D019 YAl3 [P63/mmc], Zn substituting for Al, 1 in 18 by GGA-PBEsol => energy of substitution 0.2 eV
InN3ScY [Imm2], Ti_Y defect, 1 in 5 by GGA-PBEsol => energy of substitution 0.8 eV
ordered Mg0.5Zn0.5Te [P-4m2], Cl_Te defect, 1 in 16 by GGA-PBEsol => energy of substitution 0.3 eV
Ag2Ga2Se3Te [Fmm2], Mg_Ga defect, 1 in 8 by GGA-PBEsol => energy of substitution -0.8 eV
AsPSnZn [Pmm2], Cd_Zn defect, 1 in 8 by PBE+D3(BJ) (remark: doubtful: it includes the strain energy of another functional's geometry) => energy of substitution 0.3 eV
GaInN3Sc [P3m1], Ge_Ga defect, 1 in 4 by GGA-PBE => energy of substitution 1.3 eV
AuSb2 [Pa-3], Ga substituting for Au, 1 in 8 by r²SCAN => energy of substitution 0.4 eV
TaNbP2 [Imm2], Si substituting for P (next to 4 Nb and 2 Ta), 1 in 18 by GGA-PBE (remark: doubtful: it includes the strain energy of another functional's geometry) => energy of substitution 1.5 eV
Cd2GeO8Sn2 [P-1], Cr_Sn defect, 1 in 4 by WC (remark: doubtful: it includes the strain energy of another functional's geometry) => energy of substitution -1.4 eV
full-Heusler NbFe2Al [Fm-3m], Ta substituting for Nb, 1 in 8 by GGA-PBE => energy of substitution -0.2 eV
zinc tin phosphide [P-4m2], Si_P defect, 1 in 16 by r2SCAN+D3(BJ) (remark: doubtful) => energy of substitution 1.7 eV
ZrS [P4/nmm], Se substituting for S, 1 in 16 by SevenNet-0 (machine-learned potential) => energy of substitution 0.5 eV
alpha-Ta2C [P-3m1], P substituting for C, 1 in 9 by r²SCAN => energy of substitution 2.0 eV
phosphorus [Cmce], As_P defect, 1 in 24 by LDA => energy of substitution 0.2 eV
AgAl6Cu [Pmmm], Ni_Cu defect, 1 in 4 by SCAN (remark: doubtful: it includes the strain energy of another functional's geometry) => energy of substitution -0.6 eV
Au3KRb2Sb2 [R-3m], Sr_K defect, 1 in 4 by GGA-PBEsol (remark: doubtful) => energy of substitution 0.3 eV
AlC2InTi4 [P-6m2], S_C defect, 1 in 8 by PET-MAD-S 1.6 (machine-learned potential) => energy of substitution -0.1 eV
Al2NP [R3m], Ge_P defect, 1 in 7 by GGA-PBE (remark: doubtful: it includes the strain energy of another functional's geometry) => energy of substitution 2.4 eV
CO4Si [C2221], Ga_C defect, 1 in 4 by SCAN (remark: doubtful: it includes the strain energy of another functional's geometry) => energy of substitution 0.3 eV
Si5Sn [P3m1], P_Si defect (site 2 of 5), 1 in 20 by PBE+SOC => energy of substitution 0.4 eV
Ir7Sc4Si6 [Im-3m], Hf_Sc defect, 1 in 8 by PET-OMAD-S (machine-learned potential) => energy of substitution 0.1 eV
AlAsPTl [R3m], Cd_Tl defect (next to 1 As and 3 P), 1 in 8 by optB88-vdW (remark: doubtful: it includes the strain energy of another functional's geometry) => energy of substitution -0.5 eV
TaNbAl6 [C2/m], Hg substituting for Al (next to 8 Al, 3 Nb and 1 Ta), 1 in 18 by PET-OMat-S (machine-learned potential) => energy of substitution 1.2 eV
TiTaAl6 [P4/mmm], Si substituting for Al (next to 8 Al, 2 Ta and 2 Ti), 1 in 24 by optB88-vdW (remark: doubtful: it includes the strain energy of another functional's geometry) => energy of substitution 0.2 eV